{"formula": "Na2PbPuSe4", "sg": "P2/m", "xc": "r²SCAN+rVV10", "electron occupation of the 6s subshell per lead atom": 1.9, "mean energy of the filled lead 6s states measured from the valence band edge [eV]": -6.69, "electron occupation of the 6p subshell per lead atom": 1.6, "electron occupation of the 6d subshell per plutonium atom": 2.3, "electron occupation of the 5f subshell per plutonium atom": 5.1, "mean energy of the filled plutonium 5f states measured from the valence band edge [eV]": -1.53}
{"formula": "O6OsRb5", "sg": "C2/m, #12", "xc": "r2SCAN", "electron occupation of the 4p subshell per rubidium atom": 5.9, "mean energy of the filled rubidium 4p states measured from the valence band edge [eV]": -11.72, "electron occupation of the 5d subshell per osmium atom": 4.9, "mean energy of the filled osmium 5d states measured from the valence band edge [eV]": -6.10, "electron occupation of the 2p subshell per oxygen atom": 5.0, "mean energy of the filled oxygen 2p states measured from the valence band edge [eV]": -3.26}
{"formula": "Al2AuFe", "sg": "P4/mmm, #123", "xc": "r2SCAN", "electron occupation of the 3d subshell per iron atom": 7.1, "occupied Fe 3d band center relative to the Fermi level [eV]": -2.00, "electron occupation of the 5d subshell per gold atom": 9.6, "occupied Au 5d band center relative to the Fermi level [eV]": -6.13, "electron occupation of the 3p subshell per aluminum atom": 2.4, "occupied Al 3p band center relative to the Fermi level [eV]": -4.70}
{"formula": "K6O23U5V2", "sg": "P2_1/c, #14", "xc": "r2SCAN", "electron occupation of the 3p subshell per potassium atom": 6.0, "mean energy of the filled potassium 3p states measured from the valence band edge [eV]": -11.65, "electron occupation of the 6d subshell per uranium atom": 1.7, "mean energy of the filled uranium 6d states measured from the valence band edge [eV]": -3.45, "electron occupation of the 5f subshell per uranium atom": 2.5, "mean energy of the filled uranium 5f states measured from the valence band edge [eV]": -2.01}
{"formula": "Ge2LaRh2", "sg": "P4/nmm, #129", "xc": "r2SCAN", "electron occupation of the 5d subshell per lanthanum atom": 2.1, "occupied La 5d band center relative to the Fermi level [eV]": -2.71, "electron occupation of the 4f subshell per lanthanum atom": 0.2, "occupied La 4f band center relative to the Fermi level [eV]": -1.88, "electron occupation of the 4d subshell per rhodium atom": 8.4, "occupied Rh 4d band center relative to the Fermi level [eV]": -2.77}
{"formula": "As8AuPt3", "sg": "R-3, #148", "xc": "r2SCAN", "electron occupation of the 4p subshell per arsenic atom": 3.4, "occupied As 4p band center relative to the Fermi level [eV]": -4.30}
{"formula": "Sr2Ag4Zn3In", "sg": "P-4m2", "xc": "r2SCAN", "electron occupation of the 4d subshell per silver atom": 9.9, "occupied Ag 4d band center relative to the Fermi level [eV]": -5.15, "electron occupation of the 3d subshell per zinc atom": 10, "occupied Zn 3d band center relative to the Fermi level [eV]": -7.51, "electron occupation of the 5s subshell per indium atom": 1.6, "occupied In 5s band center relative to the Fermi level [eV]": -5.46}
{"formula": "AcCoGeH", "sg": "P4/nmm, #129", "xc": "r2SCAN", "electron occupation of the 6d subshell per actinium atom": 2.1, "occupied Ac 6d band center relative to the Fermi level [eV]": -3.29, "electron occupation of the 5f subshell per actinium atom": 0.4, "occupied Ac 5f band center relative to the Fermi level [eV]": -3.01, "electron occupation of the 3d subshell per cobalt atom": 7.9, "occupied Co 3d band center relative to the Fermi level [eV]": -1.93}